| formula | symmetry | theory | compression modulus [GPa] |
|---|---|---|---|
| Ga$_{4}$InZn$_{3}$Sr$_{2}$ | P$\bar{4}$m2, tetragonal | DFT-r2SCAN | 58 |
| Pd5PtAs | P4/mmm | DFT-r2SCAN | 181 |
| Ga$_{2}$Ag$_{2}$GeO$_{6}$ | C2/m, monoclinic | DFT-r2SCAN | 125 |
| C$_{9}$H$_{5}$N$_{3}$S | P$\bar{1}$, triclinic | r²SCAN+rVV10 | 13 |
| LaB | Cmcm, orthorhombic | r²SCAN+rVV10 | 50 |
| V$_{2}$CaBa$_{2}$Si$_{4}$O$_{14}$ | P1, triclinic | r²SCAN+U | 77 |
| Remeika phase Sn$_{13}$Rh$_{4}$La$_{3}$ | - | DFT-r2SCAN | 90 |
| Ba$_{5}$GeSi$_{2}$ | I4/mcm, tetragonal | DFT-r2SCAN | 26 |
| RhYbGe | Pnma, orthorhombic | DFT-r2SCAN | 113 |
| antimony pentafluoride | C2/c, monoclinic | r²SCAN+rVV10 | 22 |
| ThCaRb$_{2}$Se$_{4}$ | P2/m, monoclinic | r²SCAN+rVV10 | 37 |
| Heusler AlCrFe$_{2}$ | - | DFT-r2SCAN | 132 |
| Sr2PdPt | P21/m | DFT-r2SCAN | 49 |
| C8H10CuNS | R3 | r²SCAN+rVV10 | 12 |
| Sn$_{2}$In$_{3}$NiCa$_{3}$ | P$\bar{6}$2m, hexagonal | DFT-r2SCAN | 54 |
| BiAg$_{3}$Mg$_{4}$ | R$\bar{3}$m, rhombohedral | DFT-r2SCAN | 54 |
| Sn$_{5}$Fe$_{2}$Hf$_{4}$ | P2/m, monoclinic | DFT-r2SCAN | 100 |
| SrLaGa4 | Immm | DFT-r2SCAN | 60 |
| Ni$_{3}$TiGe$_{2}$ | P6$_{3}$/mmc, hexagonal | DFT-r2SCAN | 183 |
| SnIn$_{6}$Ag | P$\bar{1}$, triclinic | DFT-r2SCAN | 41 |
| InZn$_{6}$Y$_{2}$ | P$\bar{3}$m1, trigonal | DFT-r2SCAN | 79 |
| ZnSeO$_{3}$·H$_{2}$O | P2$_{1}$/c, monoclinic | r²SCAN+rVV10 | 35 |
| C$_{10}$H$_{18}$Cu$_{2}$N$_{4}$O$_{10}$ | P$\bar{1}$, triclinic | r²SCAN+rVV10 | 26 |
| ScGaGe | Cmmm | DFT-r2SCAN | 85 |